Compound	Symmetry	Case	Theory	Remark	Result
GaRh4Sc3	R-3m	neutral Ga-site vacancy (V_Ga), 32-atom host supercell	HSE06	-	D(E) averaged from about 0.4 eV below to about 0.4 eV above EF 0.236 states/eV per atom
Bi5SbTe9	P3m1	neutral Sb interstitial (Sb_i), pure-element reservoirs, 45-atom supercell	PBEsol+D3(BJ)	doubtful: it includes the strain energy of another functional's geometry	E_f 1.28 eV
InSbTe2	-	As substitutional on Te (As_Te) (5-fold site) in a sheet, 1-in-16 replacement	HSE06	-	D(E) averaged from about 0.4 eV below to about 0.4 eV above EF 0.289 states/eV per atom
LiC2HO2	P-1	(010) surface plane, t_film = 4.7 Å	HSE06	-	calculated band gap 4.57 eV
Nb3S4	P-3m1	free-standing 2D crystal, 2-layer slab	r2SCAN+D3(BJ)	-	E_vac − EF 5.81 eV
Pd2ZnZr3	P4mm	-	HSE06	-	D(E) averaged from about 0.4 eV below to about 0.4 eV above EF 0.622 states/eV per atom
Co2Rb2RhS4	Fmmm	(110) surface plane, t_film = 4.9 Å	r2SCAN+rVV10	-	largest local spin magnetic moment μ_spin 1.924 μ_B
HfTeH2	R3m	As substituting for Te, 1 in 16	SevenNet-0 (machine-learned potential)	-	substitutional energy 0.17 eV
Al5Mn	P-62m	-	r2SCAN	-	volume per atom 14.0 Å³/atom
CGe5Si4	R3m	-	PBEsol	-	lowest zone-center optical phonon frequency (negative if imaginary) 53.91 cm⁻¹
ThOI2	R3m	sheet, 1 layer	LDA	doubtful: it includes the strain energy of another functional's geometry	ΔHf -2.64 eV/atom
thortveitite-type lutetium disilicate	-	Rh substitutional on Lu (Rh_Lu), 1-in-6 replacement	r2SCAN	-	substitutional energy 8.95 eV
Ba3O5V	I4/mcm	La substitutional on Ba (La_Ba) (10-fold site), 1-in-12 replacement	PBEsol	-	D(E) averaged from about 0.4 eV below to about 0.4 eV above EF 0.311 states/eV per atom; DOS spin polarization near EF 73.03 %; total magnetic moment per cell 4.998 μ_B; largest local spin magnetic moment μ_spin 0.794 μ_B
Cd3ZnHgSeTe4	Pm	-	AK13	-	electron effective mass m* 0.14 m₀
D019 Fe3Ga	-	Pt substitutional on Fe (Pt_Fe), doped with 16.7% platinum	HSE06	-	D(E) averaged from about 0.4 eV below to about 0.4 eV above EF 0.326 states/eV per atom; DOS spin polarization near EF -29.64 %; total magnetic moment per cell 14.63 μ_B; largest local spin magnetic moment μ_spin 3.147 μ_B
P4Pd2Sr	I4/mmm	(100) surface plane, t_film = 6.9 Å	mBEEF	-	D(E) averaged from about 0.2 eV below to about 0.2 eV above EF 0.146 states/eV per atom